{"compound": "HfZr2C", "space_group": "P6_3/mmc", "method": "WC", "average DOS within approximately ±0.2 eV of the Fermi level [states/eV per atom]": 0.526}
{"compound": "ZnCS3", "space_group": "R-3c", "method": "HSE06@PBE", "theoretical E_gap [eV]": 1.39}